Calculated properties

crystal & symmetry & case & functional & remark & result & measured \\
\hline
c-boron arsenide & - & neutral interstitial lithium atom, 54-atom cell & GGA-PBE & - & calculated widest gap in the density of states around E_F 1.194 eV; calculated electronic gap between occupied and empty levels 0.000 eV & undoped BAs (zincblende, F-43m): band gap 1.82 eV \\
NaAlGe (100) & P4/nmm, No. 129 & 4.2 Å film & GGA-PBE & - & ionisation energy 3.10 eV & - \\
Cd2Zn2SeTe3 & Pmm2 & neutral Te-on-Se antisite, 32-atom cell, from the pure elements & GGA-PBE & - & defect formation enthalpy ΔH_f 0.38 eV & - \\
ordered NaCl₀.₇₅Br₀.₂₅ & Immm, No. 71 & sodium-site magnesium (site 1 of 3), under -0.75% of biaxial strain in the (100) plane, 25% Mg & GGA-PBE & doubtful & net spin magnetization integrated over the cell 0.150 μB; largest atomic spin magnetic moment 0.033 μB & - \\